Calculated properties

PBEsol run on TaNbMo2 (space group Fm-3m, no. 225) finished: incompressibility = 241 GPa
rSCAN run on TiAl3 (space group P4/mmm, no. 123) finished: mean density of states in a window of roughly ±0.2 eV centred on EF = 0.693 states/eV per atom, ⟨vF⟩ = 4.081 10⁵ m/s